Simulation summary

| compound | case | theory | remark | Rh 3d5/2 BE (vs. E_F, one-point calibration to experiment) [eV] | ΔBE(Rh 3d5/2) vs. the substrate peak [eV] |
|---|---|---|---|---|---|
| pristine rhodium (111) substrate | surface Rh atom (bonded to 9 Rh, and to Cl of the adsorbate; 0.1 Å above the adsorbate-free surface's top heavy atom) beside intact adsorbed HCl, coverage = 1.01/nm2 | RPBE ΔSCF on r²SCAN+rVV10 geometries | at best metastable, as a reacted form is lower | 306.89 | -0.33 |